Simulation summary

r2SCAN+rVV10 predicts that orthorhombic MoTa₇ (Cmmm) has a net spin moment of 0.00 μ_B/atom.
r²SCAN gives La4Ga2Sn5 (C2/m) a net spin moment of 0.00 μ_B/atom.
r²SCAN gives orthorhombic Ga₈Ho₃Rh₃ (Immm) (remark: 4f moments left out) a net spin moment of 0.00 μ_B/atom.
r²SCAN gives orthorhombic CsF₆LaPb (Imm2) a net spin moment of 0.00 μ_B/atom.
r2SCAN+rVV10 predicts that orthorhombic HgS₃Zn₂ (Fdd2) has a net spin moment of 0.00 μ_B/atom.
r²SCAN gives tetragonal Fe₅Si₃Y (P4/mmm) a net spin moment of 1.35 μ_B/atom.
r²SCAN gives monoclinic ClMnSbSe₂ (C2/m) a net spin moment of 0.00 μ_B/atom.
GGA-PBEsol predicts that cubic YB₆ (yttrium hexaboride) (Pm3̄m) has a net spin moment of 0.00 μ_B/atom.